Computed values

## zinc-blende CdS (F-43m)
PBEsol results
Hill shear modulus: 17.51 GPa
isotropic Young's modulus in the Voigt–Reuss–Hill (VRH) scheme: 47.97 GPa
elastic stiffness constant C11: 74.23 GPa
elastic stiffness constant C12: 54.92 GPa
elastic stiffness constant C44: 26.07 GPa
highest Γ-point phonon frequency of the simulation cell: 284.8 1/cm
measured: CdS (hexagonal, P63mc): shear modulus 15 GPa (293 K, polycrystal average from single-crystal data), Young's modulus 42 GPa (293 K, polycrystal average from single-crystal data)

## tetragonal TiSe2 (I4_1/amd)
PBEsol results
Hill shear modulus: 37.56 GPa
isotropic Young's modulus in the Voigt–Reuss–Hill (VRH) scheme: 90.38 GPa
elastic stiffness constant C11: 183.6 GPa
elastic stiffness constant C12: 20.26 GPa
elastic stiffness constant C13: 16.41 GPa
elastic stiffness constant C33: 54.58 GPa

## hexagonal TiAgAl2 (P-6m2)
PET-MAD-S 1.6 (machine-learned potential) results
Hill shear modulus: 50.60 GPa
isotropic Young's modulus in the Voigt–Reuss–Hill (VRH) scheme: 128.7 GPa
elastic stiffness constant C11: 144.8 GPa
elastic stiffness constant C12: 65.07 GPa
elastic stiffness constant C13: 59.55 GPa
elastic stiffness constant C33: 193.9 GPa

## trigonal Pt2CuAl (P3m1)
EAM (force field) results
Hill shear modulus: 46.75 GPa
isotropic Young's modulus in the Voigt–Reuss–Hill (VRH) scheme: 127.8 GPa
elastic stiffness constant C11: 264.9 GPa
elastic stiffness constant C12: 162.4 GPa
elastic stiffness constant C13: 108.7 GPa
elastic stiffness constant C33: 195.3 GPa

## rock-salt SrS (Fm-3m)
PBE results
Hill shear modulus: 32.38 GPa
isotropic Young's modulus in the Voigt–Reuss–Hill (VRH) scheme: 79.50 GPa
elastic stiffness constant C11: 107.9 GPa
elastic stiffness constant C12: 19.06 GPa
elastic stiffness constant C44: 26.15 GPa
ν (Hill average): 0.228

## tetragonal ordered ZnSe0.5Te0.5 (P-4m2), biaxial ε_∥ = -2.4%, (001) plane
PBEsol results
Hill shear modulus: 25.65 GPa
isotropic Young's modulus in the Voigt–Reuss–Hill (VRH) scheme: 67.79 GPa
elastic stiffness constant C11: 107.3 GPa
elastic stiffness constant C12: 31.12 GPa
elastic stiffness constant C13: 50.37 GPa

## hexagonal Mo3ZrN4 (P-6m2)
SevenNet-0 (machine-learned potential) results
Hill shear modulus: 53.05 GPa
isotropic Young's modulus in the Voigt–Reuss–Hill (VRH) scheme: 150.2 GPa
elastic stiffness constant C11: 339.4 GPa
elastic stiffness constant C12: 256.7 GPa
elastic stiffness constant C13: 262.8 GPa
elastic stiffness constant C33: 442.3 GPa

## CuAu-ordered Ga2PAs (P-4m2), -2% biaxial strain in the (001) plane
PBEsol results
Hill shear modulus: 48.26 GPa
isotropic Young's modulus in the Voigt–Reuss–Hill (VRH) scheme: 121.8 GPa
elastic stiffness constant C11: 163.2 GPa
elastic stiffness constant C12: 31.90 GPa
elastic stiffness constant C13: 59.87 GPa

## orthorhombic ScGa2AlN4 (Cmmm)
PET-OMAD-S (machine-learned potential) results
Hill shear modulus: 138.5 GPa
isotropic Young's modulus in the Voigt–Reuss–Hill (VRH) scheme: 342.9 GPa
ν (Hill average): 0.238
longitudinal wave velocity of the polycrystalline aggregate: 8.348 km/s
polycrystalline transverse sound velocity: 4.895 km/s
Debye temperature derived from elastic moduli: 760.1 K

## cubic K2NaRhF6 (Fm-3m)
PBEsol results
Hill shear modulus: 24.27 GPa
isotropic Young's modulus in the Voigt–Reuss–Hill (VRH) scheme: 62.34 GPa
elastic stiffness constant C11: 105.0 GPa
elastic stiffness constant C12: 19.72 GPa
elastic stiffness constant C44: 16.34 GPa

## InGaP2 (P3m1), +3.6% uniaxial strain along [0001]
PBEsol results
Hill shear modulus: 39.34 GPa
isotropic Young's modulus in the Voigt–Reuss–Hill (VRH) scheme: 98.24 GPa
elastic stiffness constant C11: 124.1 GPa
elastic stiffness constant C12: 43.64 GPa
elastic stiffness constant C13: 26.83 GPa

## tetragonal K3NaMg4Sb4 (I4mm)
PBEsol results
Hill shear modulus: 14.59 GPa
isotropic Young's modulus in the Voigt–Reuss–Hill (VRH) scheme: 36.54 GPa
highest Γ-point phonon frequency of the simulation cell: 275.5 1/cm
ΔE_mix vs. P4/nmm NaMgSb and P4/nmm KMgSb: 7.185 meV per atom
ν (Hill average): 0.252
longitudinal wave velocity of the polycrystalline aggregate: 3.653 km/s

## monoclinic ZrO2, pressurized to 3 GPa
PBEsol results
Hill shear modulus: 94.23 GPa
isotropic Young's modulus in the Voigt–Reuss–Hill (VRH) scheme: 238.5 GPa
ν (Hill average): 0.266
longitudinal wave velocity of the polycrystalline aggregate: 7.032 km/s
polycrystalline transverse sound velocity: 3.972 km/s
measured: ZrO2 (monoclinic, P21/c) at ambient pressure: shear modulus 96.5 GPa, Young's modulus 241 GPa, Poisson's ratio 0.3 (ceramic); ZrO2 (phase not stated) at ambient pressure: longitudinal speed of sound 7020 m/s (ceramic, sample density 5.70 g/cm3), transverse speed of sound 3660 m/s (ceramic, sample density 5.70 g/cm3)

## β-CsCl
PBE results
Hill shear modulus: 6.36 GPa
isotropic Young's modulus in the Voigt–Reuss–Hill (VRH) scheme: 16.24 GPa
elastic stiffness constant C11: 27.06 GPa
elastic stiffness constant C12: 4.57 GPa
elastic stiffness constant C44: 4.26 GPa
measured: CsCl (CsCl structure, Pm-3m): Young's modulus 25.17 GPa (polycrystal, 298 K, Voigt-Reuss-Hill average of single-crystal constants, from single-crystal elastic constants); CsCl (cubic, Pm-3m): shear modulus 10 GPa (polycrystal, 293 K)

## trigonal ordered Sc0.5Al0.5N (P3m1)
PBEsol results
Hill shear modulus: 62.51 GPa
isotropic Young's modulus in the Voigt–Reuss–Hill (VRH) scheme: 166.3 GPa
elastic stiffness constant C11: 271.4 GPa
elastic stiffness constant C12: 125.8 GPa
elastic stiffness constant C13: 133.1 GPa

## orthorhombic TaTiGe2Si2 (F222)
PET-MAD-S 1.6 (machine-learned potential) results
Hill shear modulus: 106.6 GPa
isotropic Young's modulus in the Voigt–Reuss–Hill (VRH) scheme: 255.4 GPa
ν (Hill average): 0.198
longitudinal wave velocity of the polycrystalline aggregate: 5.971 km/s
polycrystalline transverse sound velocity: 3.663 km/s
Debye temperature derived from elastic moduli: 488.2 K